Task: estimate the PBE result for CoNaO4P (space group #39).
Answer: ΔH_f -1.81 eV/atom

Q: What does r2SCAN give for Al2MgSe4 (space group #156)?
A: The ΔH_f is -1.11 eV/atom.